Q: What does DFT (PBEsol) give for trigonal Ti3Co4Ag in P3m1?
A: The calculated energy gap is 0.00 eV.

Q: What does r2SCAN meta-GGA give for B4NP2Sb in Pmm2?
A: The average volume per atom is 11.6 Å3/atom.

Task: estimate the HSE06 hybrid DFT result for rhombohedral Cd3Al2Se6 in R3.
Answer: E_f -0.84 eV per atom

Q: What does GW (G₀W₀@HSE06) give for Ge3SbO4F3 in P1 (on the lattice of Ge3PO4F3)?
A: The calculated smallest direct gap is 4.983 eV.

Q: What does r2SCAN meta-GGA give for triclinic K2H4CoTe2O10 in P-1?
A: The net magnetization is 0.05 Bohr magnetons per atom.

Q: What does HSE06 hybrid DFT give for orthorhombic CaSr2RhO5 in Immm?
A: The calculated energy gap is 0.00 eV.

Task: estimate the PET-OMat-S+D3(BJ) (machine-learned potential) result for Ge2TeS3 in C2 (-0.5% uniaxial strain along [010]).
Answer: average volume per atom 25.7 Å3/atom

Task: estimate the r2SCAN meta-GGA result for cubic Be2Ge in Fm-3m.
Answer: density of states within about 0.2 eV of the Fermi energy 0.065 states/eV per atom, polycrystalline shear modulus in the Voigt-Reuss-Hill approximation 64.85 GPa, modulus of elasticity (Hill average) 159.1 GPa, stiffness matrix element C11 152.9 GPa, stiffness matrix element C12 69.10 GPa and stiffness matrix element C44 86.92 GPa